First-principles data

AlGaSbAs (space group Cmmm)
functional: LDA
remark: doubtful: it includes the strain energy of another functional's geometry
Al2SbAs–Ga2SbAs mixing energy (Cmmm endmembers as reference): 10.38 meV atom⁻¹

Al3GaSb2As2 (space group Amm2)
functional: HSE
Al2SbAs–Ga2SbAs mixing energy (Cmmm endmembers as reference): 4.104 meV atom⁻¹